Co1 Cu2 Ni3(100) surface (Pmn21, no. 31), 3.7 Å thin film by HSE03 → computed Eg 0.00 eV
Ga2 In1 La1 Pt1(100) surface (P4/nmm, no. 129), 8.8 Å thin film by HISS+SOC → computed Eg 0.00 eV